Computed values

- zinc-blende InP (F-43m), Cl on P's site, neutral, Cl relaxed off the site, like an interstitial beside a vacancy: r2SCAN + T-matrix and Boltzmann transport (remark: this method missed its lab check; rough, as it's largely extrapolated to long waves; rough, as an atom is too loosely held to be harmonic) lattice part of the thermal conductivity at 300 K with 1 × 10²¹ defects per cm³ 4.67 W m⁻¹ K⁻¹
- clean Cu<sub>2</sub>O(111) slab, C atom (bonded to H and 2 C; one of 5 alike) of intact adsorbed aniline, 0.81 nm⁻² coverage: r2SCAN on r2SCAN+rVV10 geometries (remark: another termination may be more stable; the surface is metastable, as it has a lower form; includes a rearrangement of the slab; less sure, as electrons probably drifted into a level that the hole pulls down) Bader charge of C with the core hole (hole charge included) -1.24 e, Bader electrons gained by the adsorbate upon core-hole creation (overestimates the charge transfer) 0.28
- NH<sub>3</sub>(ads) → NH<sub>2</sub>(ads) + H(ads) on Mo(321) at a CH<sub>2</sub>CHCH<sub>2</sub> precoverage of 2.7 nm⁻², lateral cell area: 1.11 nm²: optB88-vdW//rev-vdW-DF2 (remark: the same calculation in rev-vdW-DF2 missed its lab check on clean surfaces' barriers) intrinsic activation energy of the surface step, from the adsorbed reactant 0.76 eV, reverse activation energy relative to the separately adsorbed products 1.87 eV, transition-state energy relative to that on the clean surface, both referenced to the gas phase 0.33 eV
- wurtzite GaN, defect pair of boron at the gallium position and aluminum at the gallium position (B<sub>Ga</sub>–Al<sub>Ga</sub>), charge +1, spin 1/2, about Cs symmetry, nucleus: B with 3 N at 1.53 Å, part of the defect, 2.77 Å from the atom with the most spin: r2SCAN on HSE06 geometries (remark: in a test radical the isotropic part was over 25% off the all-electron value) isotropic hyperfine parameter a for ¹¹B -0.10 MHz, ¹¹B anisotropic hyperfine constant b (A∥ = a + 2b) 0.47 MHz
- luzonite-type Ga<sub>3</sub>AlAs<sub>4</sub>, indium at the gallium position (In<sub>Ga</sub>), ordered alloy, chemical potentials referenced to the elemental phases: r2SCAN with HSE06 band edges (remark: not checked against measurements) formation energy with the Fermi level at midgap 0.28 eV, lowest-formation-energy charge state at midgap 0.00 e
- OH-terminated amorphous SiO<sub>2</sub> (4.1 OH nm⁻²), surface O atom (bonded to Si, and to Zr of the adsorbate; 0.4 Å below the adsorbate-free surface's top heavy atom; one of 2 alike) beside the adsorbed product of the step O-H* + O-Zr(NEtMe)3* → (O)2Zr(NEtMe)2* + HNEtMe (earlier: Zr(NEtMe)4 binds at O-H and loses NEtMe as HNEtMe), 0.69 nm⁻² coverage: PBEsol ΔSCF on r2SCAN+rVV10 geometries (remark: its lab check passed, but had no case like this; one small patch, and a learned potential made the glass; the surface is metastable, as it has a lower form; the product may have lower forms) binding energy E<sub>b</sub> of the oxygen 1s level with respect to the vacuum level of the surface without adsorbates (calibrated to one measured line) 536.67 eV, oxygen 1s core-electron binding energy shift (ΔCEBE) from the same level in the substrate -1.49 eV
- bare Ru(0001), C atom (bonded to 3 H and N; one of 4 alike) of intact adsorbed W(NtBu)2(NMe2)2, coverage 0.63 per nm²: r2SCAN on r2SCAN+rVV10 geometries (remark: partly dissociated, with a bond stretched by over 18%; at best metastable, as a reacted form is lower) Bader atomic charge q(C) in the electronic ground state 0.32 e, Bader charge of C with the core hole (hole charge included) -0.77 e, Bader electrons gained by the adsorbate upon core-hole creation (overestimates the charge transfer) 0.61, max–min spread in initial-state C 1s chemical shifts among like atoms 0.49 eV
- the gas-phase dissociative electron attachment e⁻ + TeMe(OSiMe3) → Te(OSiMe3)⁻ + CH3: r2SCAN-D4//ωB97X-D3(BJ) (remark: not checked against measurements) 0 K thermochemical threshold energy 0.11 eV
- hydroxylated monoclinic HfO2(001), with 7.6 bridging OH per nm², etch step *Hf + *OH + HF(g) + NH3(g) → *Hf-F + H2O(g) + NH3(g) (HF turning OH into H2O, with NH3 as the proton's relay), 1.06 nm² cell: HSE06-D3(BJ)//r2SCAN+rVV10 (remark: not checked against measurements; the product is barely a minimum) ΔE<sub>rxn</sub> (separated reactants → adsorbed products, before desorption) -1.54 eV
- acidic hydrolysis of SiH<sub>3</sub>-OH at the Si-O bond by H<sub>3</sub>O⁺ in aqueous solution, associative pathway, 3 additional explicit waters, etchant concentration 1 mol/L: DLPNO-CCSD(T)/CBS//B3LYP-D4 plus ωB97M-V/SMD solvation (remark: this method missed its lab check; probably too high, as the hydronium must stay beside the bond) ΔG(separated reactants → reactant complex) at 25 °C 27.2 kJ mol⁻¹, ΔG(INT) vs. separated reactants (adduct, 25 °C) 48.4 kJ mol⁻¹, ΔG of the product complex vs. separated reactants (25 °C) 27.6 kJ mol⁻¹
- (101) facet of anatase TiO<sub>2</sub>, fluorinated with 10.3 F per nm², reaction Ti* + 4 F* + 2 HCOOH(g) → Ti vacancy + TiF2(HCOO)2(g) + 2 HF(g) at a top Ti atom (originally bonded to 4 O and 2 F), A = 1.16 nm² per surface cell: RPBE//r2SCAN+rVV10 (remark: r2SCAN+rVV10 missed its lab check on which materials etch) ΔE<sub>overall</sub> per atom removed 2.35 eV
- the reaction Pt(CH3)3(Cp)* → Pt(cyclo[CCHCHCHCH])(CH3)3* + H* on Pt(111): rev-vdW-DF2 (remark: the barrier may be too low, as DFT didn't follow the whole path) d<sub>TS</sub>(C-H), breaking bond 1.51 Å, ν<sub>imag</sub> of the transition state (magnitude, slab frozen) 786 cm^-1, net Bader charge of the adsorbate at the transition state 0.29 e, change in forward activation energy on including zero-point energy -0.14 eV